DFT results

Formula	Space group	Case	Method	Formation energy from the elements [eV atom⁻¹]
Li$_{5}$Hf$_{13}$N$_{16}$	#10	-	DFT (r2SCAN)	-1.74
ordered Ba$_{0.5}$Sr$_{0.5}$I$_{2}$	#10	-	r2SCAN+rVV10	-1.96
Ta26C27	Fm-3m	no spin	DFT (r2SCAN)	-0.64
Ca23PtSb8(BO3)8	P3	-	r2SCANh	-2.55
Zr$_{16}$N$_{17}$	#166	-	DFT (r2SCAN)	-1.88
Ra$_{28}$In$_{24}$OSe$_{19}$	#8	-	r2SCAN+rVV10	-1.46
CsSe3S3	P1	-	r2SCAN+rVV10	-0.35
HfNiAl	#189	-	DFT (r2SCAN)	-0.67
CaNi$_{3}$Rh$_{2}$	#191	-	DFT (r2SCAN)	-0.09
KCa5Sb3	P4/nmm	-	r2SCAN+rVV10	-0.97
ordered MgTe$_{0.5}$S$_{0.5}$	#33	-	r2SCAN+rVV10	-1.32
Ti$_{3}$TaO$_{2}$	#187	-	DFT (r2SCAN)	-1.82
Zn7Ge(SH)12Cl4	C2	-	DFT (r2SCAN)	-0.58
SnW10Ta5CsSb2	C2/m	-	r2SCAN+rVV10	-0.11
SrLaGaO4	Cmcm	-	HSEsol	-2.91
LaC4	C2/m	-	r2SCAN+rVV10	-0.23